Calculated properties

## reactant complex of the gas-phase protolysis Ru(Me-amd)2(CO)2 + CH3CH(CH3)OH → Ru(CH3CH(CH3)O)(Me-amd)(CO)2 + HMe-amd, singlet; HMe-amd: N,N'-dimethylacetamidine, Me-amd: N,N'-dimethylacetamidinate
ωB97X-D3(BJ) results
r_H–N (bond formed during the reaction): 2.14 Å
H-N MBO (bond formed on reaction): 0.00